Simulation summary

| formula | case | functional | remark | O 1s binding energy shift in the initial-state approximation, relative to the O mean in the pristine film [eV] | change in the atom's initial-state O 1s binding energy on introducing the defect [eV] |
|---|---|---|---|---|---|
| am-InGaZnO4 | O atom (bonded to 1 In, 1 Ga and 1 Zn; 3.53 Å from the defect) at an O vacancy (charge 0; the missing O was bonded to 1 Ga and 2 Zn; nearest metals Zn at 1.8 Å, Zn at 2.4 Å, Ga at 3.5 Å, Zn at 3.6 Å and Zn at 3.6 Å) | r2SCAN | not checked against measurements; a learned potential made the glass; it may ionize in a larger cell; includes a lasting rearrangement of the glass; with the core hole its sign may differ | 0.12 | -0.15 |